formula, symmetry, theory, result
Y2MgNiO6, P21/c, HSE06, theoretical band gap Eg 3.00 eV
ordered Hg₀.₅Zn₀.₅Te, "R3m, #160", r2SCAN+rVV10, atomic volume 31.3 Å^3/atom
LaCu4Si2, Cmmm, r2SCAN, real part ε1 of the complex permittivity for 633 nm light 0.14; imaginary part of the dielectric function at 633 nm 14
C13H15Cl2NO2, P-1, r2SCAN+rVV10 shifted to the HSE06 gap, RI (long-wavelength limit) 1.90; ion-clamped dielectric constant 3.61; index of refraction at 589 nm 2.08; long-wavelength Δn 0.732; birefringence at 589 nm 1.077; direct-transition absorption onset at α = 1 × 10⁴ cm⁻¹ 2.68 eV
Co₄Fe, "I4/mmm, #139", r2SCAN, wavelength of the reflectance dip 620 nm; reflectance at the dip 48 %
BeCoNpP₂, "I4̄m2, #119", r2SCAN, density of states at the Fermi level 0.50 per eV per atom
LTA-type zeolite silicon dioxide, -, r2SCAN, mean atoms-in-molecules (AIM) charge on Si 3.37 e; mean atoms-in-molecules (AIM) charge on O -1.68 e
Be₂Eu₂GeO₇, "P4̄2₁m, #113", r2SCAN, atomic volume 11.3 Å^3/atom
Fe2CrTi3(PO4)6, P1, r2SCAN+U shifted to the HSE06 gap, n(589 nm) at 34° from the b axis 1.65; refractive index n at 54° from [100] (λ = 589 nm) 1.82; n(589 nm) at 57° from the b axis 1.83
K2NiF5, P4/mmm, r2SCAN+U, number of 3p electrons per potassium atom in filled states 6.0; centroid of the occupied K 3p PDOS (E_VBM = 0) -10.41 eV; number of 3d electrons per nickel atom in filled states 7.9; centroid of the occupied Ni 3d PDOS (E_VBM = 0) -2.81 eV; number of 2p electrons per fluorine atom in filled states 5.7; centroid of the occupied F 2p PDOS (E_VBM = 0) -2.31 eV
Sr6Br5Cl7, Amm2, r2SCAN+rVV10, atomic volume 35.2 Å^3/atom
Na3Ho2ScSe6, C2/m, r2SCAN+rVV10, ΔEf -1.94 eV atom⁻¹